Simulation summary

crystal	symmetry	theory	remark	lowest optical phonon at the zone centre (negative if imaginary) [cm⁻¹]
calcium silver germanide CaAgGe	#194	GGA-PBEsol	-	22.46
MnGe	P213	HSE	doubtful	45.49